First-principles data

We ran HSE on HAlTeO5 (C2/c, no. 15) and found that its calculated minimum direct energy gap is 3.770 eV.

We ran DD-RSH-CAM on NaAlAsH (P63mc, no. 186) and found that its calculated minimum direct energy gap is 3.606 eV.

We ran GW (G0W0@r2SCAN) on CsK2Cu3C6 (C2/m) and found that its calculated minimum direct energy gap is 3.364 eV.

We ran HSE on InAlO3 (R3c, no. 161) (under biaxial strain of -0.5% in the (0001) plane) and found that its calculated minimum direct energy gap is 4.187 eV and its hole effective mass (harmonic mean over directions) is 2.551 m0.

We ran r2SCAN+D3(BJ) on CsZnP (P-6m2, no. 187) (-1.6% axial strain in the [1-100] direction) and found that its calculated minimum direct energy gap is 1.150 eV.

We ran DD-r2SCANH on Cs6RbKAu4P4 (Cm, no. 8) and found that its calculated minimum direct energy gap is 1.750 eV.

We ran HSE on Cu4Cd2Ge2SeSTe6 (Cm, no. 8) (under biaxial strain of +1.5% in the (001) plane) and found that its calculated minimum direct energy gap is 0.744 eV, its strain energy Es is 3.486 meV atom⁻¹ and its mean in-plane stress σ∥ (positive = tensile) is 1.513 GPa.

We ran GGA-PBEsol on Rb2PbTe2 (Ibam, no. 72) (under biaxial strain of -0.75% in the (001) plane) and found that its calculated minimum direct energy gap is 1.535 eV.